Calculated properties

## Ga$_{2}$ScIn$_{3}$N$_{6}$ [P1]
PET-OMat-S (machine-learned potential) results
incompressibility: 134 GPa

## Ca5MnSe6 [C2/m], neutral Ca vacancy (site 1 of 3), 36-atom cell
HSE results
computed maximum bandgap in the neighbourhood of the Fermi energy: 1.920 eV
computed E$_{LUMO}$ − E$_{HOMO}$: 0.000 eV
total magnetic moment per cell: 13 Bohr magnetons
maximum spin magnetic moment on a single atom: 4.596 Bohr magnetons

## Ba$_{3}$Al$_{4}$ [Immm]
PET-MAD-S 1.6 (machine-learned potential) results
Hill-averaged shear modulus G$_{H}$: 14.86 GPa
VRH-averaged elastic modulus E: 37.60 GPa
Poisson's ratio ν$_{H}$ in the Hill approximation: 0.265
isotropic aggregate V$_{P}$: 3.638 km/s
v$_{t}$ (polycrystal): 2.057 km/s
elastic-constant Debye temperature T$_{D}$: 208.0 K

## Sr$_{6}$N$_{2}$OF$_{3}$ (010) [C2/m], 5.6 Å film
AM05 results
work function Φ: 1.00 eV

## Li5RuO4 [C2/m]
SevenNet-0 (machine-learned potential) results
cell volume per atom: 10.4 A^3/atom

## Fe6CoPt [P4/mmm]
GGA-PBEsol results
E$_{form}$: -0.03 eV per atom

## Mg$_{2}$PtPd$_{3}$ (010) [Cmmm], 18.2 Å film
GGA-PBEsol results
work function Φ: 4.49 eV

## trirutile MgBi$_{2}$O$_{6}$, Li-for-Bi substitution (Li$_{Bi}$), 1 in 8
PBE0-1/3 results
total magnetic moment per cell: 4 Bohr magnetons
maximum spin magnetic moment on a single atom: 0.882 Bohr magnetons

## BiAlO$_{3}$ [P4mm], Hg-for-Al substitution (Hg$_{Al}$), 1 in 8
r²SCAN results
remark: doubtful
ΔE$_{sub}$: 9.18 eV

## Ti4TaRu [C2/m], (110) surface, 11.6 Å film
r²SCAN results
surface energy per unit area: 2.28 J/m^2

## RbKCdO$_{2}$ (110) [I4mm], 5.6 Å film
WC results
CBM depth below vacuum: 1.62 eV

## Pt$_{5}$Pd (110) [P4/mmm], 5.9 Å film
DFT-LDA results
density of states N(E) averaged over approximately E$_{F}$ ± 0.2 eV: 1.913 states/eV per atom

## Zr4ZnO2 [P21/m], neutral Zn interstitial, 28-atom cell
TASK results
density of states N(E) averaged over approximately E$_{F}$ ± 0.4 eV: 0.449 states/eV per atom

## NiAu$_{5}$In$_{4}$ [P-1], Ag-for-In substitution (Ag$_{In}$) (next to 4 Au and 2 Ni), 1 in 12
r²SCAN results
remark: doubtful
ΔE$_{sub}$: 0.91 eV

## Y3C [R-3m], (11-20) surface, 3.5 Å film
optB88-vdW results
remark: doubtful: it includes the strain energy of another functional's geometry
surface energy per unit area: 1.14 J/m^2

## Pd$_{3}$AuCu [C2/c]
DFT-LDA results
density of states N(E) averaged over approximately E$_{F}$ ± 0.2 eV: 1.137 states/eV per atom

## ScPd$_{2}$Ni [P4/mmm], neutral Pd antisite on the Sc site (Pd$_{Sc}$), 32-atom cell
HSE results
remark: doubtful: the cells may be in different spin or electronic states, so their differences needn't come from the stated change
density of states N(E) averaged over approximately E$_{F}$ ± 0.4 eV: 0.238 states/eV per atom
spin polarisation of the electronic states near the Fermi level: -26.29 %
total magnetic moment per cell: 7.002 Bohr magnetons
maximum spin magnetic moment on a single atom: 0.949 Bohr magnetons

## CdHg$_{2}$ZnTe$_{4}$ [P-42m], Mg-for-Zn substitution (Mg$_{Zn}$), 1 in 4
vdW-DF2 results
remark: doubtful: it includes the strain energy of another functional's geometry
ΔE$_{sub}$: -1.12 eV

## Ta$_{6}$Ru$_{5}$Rh (110) [C2/m], 8.1 Å film
vdW-DF2 results
computed band gap E$_{g}$: 0.00 eV

## SnGe$_{3}$STe$_{2}$Se [P1]
HSEsol results
remark: doubtful: it includes the strain energy of another functional's geometry
alloy formation enthalpy from the Pm parent compounds SnGe$_{3}$STe$_{3}$ and SnGe$_{3}$SSe$_{3}$: -2.175 meV per atom

## MnSiGe [Fmm2]
MS0 results
magnetization M: 0.33 μ_B/atom

## Sc$_{2}$CuAgO$_{4}$ [C2/m]
DFT-LDA results
remark: doubtful: it includes the strain energy of another functional's geometry
alloy formation enthalpy from the P63/mmc parent compounds ScCuO$_{2}$ and ScAgO$_{2}$: 13.65 meV per atom

## Y$_{5}$Pd$_{2}$Ag [Fmmm], neutral Y vacancy (V$_{Y}$) (3-fold site), 32-atom cell
GGA-PBEsol results
density of states N(E) averaged over approximately E$_{F}$ ± 0.4 eV: 1.112 states/eV per atom

## MoCrAs$_{3}$P [Cm]
GGA-PBEsol results
density of states N(E) averaged over approximately E$_{F}$ ± 0.4 eV: 0.420 states/eV per atom
alloy formation enthalpy from the Cm parent compounds MoCrAs$_{4}$ and MoCrP$_{4}$: -3.426 meV per atom